DFT results

Calculations on a Ga atom (bonded to 4 O at 1.80 to 1.91 Å; 2.5 Å from the defect's centre; 0.5 Å into the amorphous In3GaZn2O8 from the interface) at an O vacancy with added F (charge +1; 1.8 Å into the amorphous Al2O3 from the interface) in a stack of amorphous Al2O3 on amorphous In3GaZn2O8 with HSE06 ΔSCF (remark: atoms' shifts narrowly missed their lab check; one small model of the interface; includes a wider rearrangement of the stack) yield a defect-induced shift in the Ga 2p binding energy of the same atom of 0.34 eV.